First-principles data

Crystal, Space group, Method, Result
Mg₂In₃CrS₈, "R3̄m, no. 166", r2SCAN meta-GGA, E_f -1.08 eV per atom
KAu₄In₂, "I4/mcm, no. 140", r2SCAN meta-GGA, E_f -0.34 eV per atom
PdPtAuIn, Pmmm, r2SCAN meta-GGA, C11 233 GPa; C12 150 GPa; C13 145 GPa; C22 237 GPa; C23 131 GPa; C33 234 GPa
Ba₂NbN₃, "Cmce, no. 64", r2SCAN shifted to the HSE06 gap, direct absorption onset at α = 1 μm⁻¹ 3.07 eV; calculated onset–gap separation (E_onset − E_gap) 0.16 eV; direct absorption onset at α = 10 μm⁻¹ 3.38 eV; 589 nm absorption coefficient due to k-conserving transitions 0.00 per μm; ideal solar cell efficiency for a 0.5 μm thick absorber with direct absorption only 4.6 %
La4Ni2Pd5, P2/m, r2SCAN meta-GGA, ε2^inter(0.5 eV) 53; ε2^inter(0.75 eV) 33; ε2^inter(1 eV) 26; ε2^inter(1.25 eV) 23; ε2^inter(1.5 eV) 19; ε2^inter(2 eV) 17
YbFeRhGe2, I-4m2, r2SCAN meta-GGA, electronic DOS at the Fermi energy 0.56 per eV per atom
Cs₃Ce₃SnS₈, "R3̄m, no. 166", r2SCAN+rVV10, electronic DOS at the Fermi energy 0.81 per eV per atom
Sr₂Au₃Sn₆, "P6̄2m, no. 189", r2SCAN meta-GGA, unscreened Drude plasma energy 3.38 eV; minimum unscreened ħω_p over polarizations 2.98 eV; lowest bulk plasmon energy 12.12 eV; plasmonic quality factor −ε1/ε2 at 633 nm 0.20; αs (opaque sample) 38 %; visible transmittance T_vis at a film thickness of 10 nm 21 %
Fe₂NiIr, "I4/mmm, no. 139", r2SCAN meta-GGA, iron 3d occupation number per atom 6.5; occupied Fe 3d band center relative to the Fermi level -3.60 eV; nickel 3d occupation number per atom 8.8; occupied Ni 3d band center relative to the Fermi level -2.08 eV; iridium 5d occupation number per atom 8.1; occupied Ir 5d band center relative to the Fermi level -3.58 eV
Cs₃Nd₂SmS₆, "C2/m, no. 12", r2SCAN+rVV10, electron effective mass for density of states calculations 1.2 m₀; effective density of states at the conduction band edge at 300 K 3.4e+19 cm⁻³; E_CB2 − E_CB1 0.53 eV; mh 1.1 m₀; density-of-states mass md* for holes 2.0 m₀; effective valence band density of states (300 K) 7e+19 cm⁻³
YMnTe3, P21/m, r2SCAN+rVV10, average Y Bader charge 1.81 e; average Mn Bader charge 0.96 e; average Te Bader charge -0.92 e
C₁₆H₁₆FN₃O₄, "P1̄, no. 2", r2SCAN+rVV10, Vzz(F) 27.6 ×10²¹ V/m²; (Vxx − Vyy)/Vzz at the F site 0.16